Computed values

Formula & Space group & Case & Functional & Shortest V–N bond length, q = -1 [Å] & off-center displacement of V (charge state -1) [Å] \\
\hline
h-boron nitride & P6$_{3}$/mmc & vanadium-for-B substitution & r²SCAN+rVV10 & 1.94 & 1.24 \\